Simulation summary

With PBEsol, we obtain for cubic BeCo(110) (Pm-3m) (7.3-Å-thick slab) a vacuum work function of 5.07 eV. With AM05, we obtain for tetragonal AgCu (P4/nmm) a density of electronic states g(E) within roughly 0.4 eV on either side of the Fermi level of 0.287 states/eV per atom. With AM05, we obtain for tetragonal PtAu (P4/mmm) (remark: doubtful: it includes the strain energy of another functional's geometry) a mixing enthalpy (reference states: Pt and Au, both in space group Fm-3m) of 79.57 meV/atom. With MACE-MPA-0+D3(BJ) (machine-learned potential), we obtain for zinc-blende CdO a largest normal-mode wavenumber at the simulation cell's Brillouin-zone center of 458.1 1/cm. Calculations on W2S3Se (P3m1) with TPSS yield a calculated width of the largest electronic gap close to E_F of 0.822 eV and a calculated energy separation between the highest filled and lowest empty states of 0.822 eV. Calculations on monoclinic TaMoSe4 (Cm) with LDA (remark: doubtful: it includes the strain energy of another functional's geometry) yield a formation energy from the elements of -0.77 eV per atom. With HSE06@PBE, we obtain for an atomically thin sheet of monoclinic InGaSe2 (Cm) (1-layer) (remark: doubtful) a conduction band minimum below the vacuum level of 3.79 eV. Calculations on the neutral point defect Ti(W) in orthorhombic WTiO4 (Pnc2) (24-atom supercell) with PBEsol yield an average nearest-neighbor outward relaxation at the defect site of 0.011 Å and a largest atomic shift in the host crystal of 0.193 Å. With LDA, we obtain for B1 HfN(110) (11.3-Å-thick slab) a γ_surf of 3.37 J/m². With PET-OMat-S (machine-learned potential), we obtain for the neutral point defect H(i) in diamond cubic Si (Fd-3m) (32 atoms per supercell, pure elements as reference) an E_f of 1.37 eV. With PW91, we obtain for the point defect Cl(O) in tetragonal MnO2 (P42nm) (1 in every 24 substituted) (remark: doubtful: the moment doesn't fit the electron count, so bands are partly filled on this k-mesh) a calculated width of the largest electronic gap close to E_F of 0.337 eV and a calculated energy separation between the highest filled and lowest empty states of 0.000 eV. Experimentally, undoped MnO2 (β, P42/mnm) has a band gap of 0.26 eV. Calculations on the (11-20) surface of Zr2Co2PSb (R3m) (4.2 Å film) with PBEsol yield a conduction band minimum below the vacuum level of 3.17 eV. With PBE, we obtain for the point defect Cl(N) in tetragonal Zr3CN2 (I4/mmm) (1 in every 10 substituted) a density of electronic states g(E) within roughly 0.4 eV on either side of the Fermi level of 0.274 states/eV per atom. With PBE, we obtain for monoclinic CdSb4(010) (P21/c) (12.1-Å-thick slab) a mean NN distance of 2.866 Å, a slab thickness between the outermost nuclei of 11.41 Å and a shortest interatomic distance d_min of 2.838 Å. With PBEsol, we obtain for orthorhombic TlInS2 (I222) a largest normal-mode wavenumber at the simulation cell's Brillouin-zone center of 314.8 1/cm. With SevenNet-l3i5 (machine-learned potential), we obtain for a neutral S interstitial in BeCdZn2S4 (P3m1) (32-atom cell, from the pure elements) an E_f of 1.14 eV.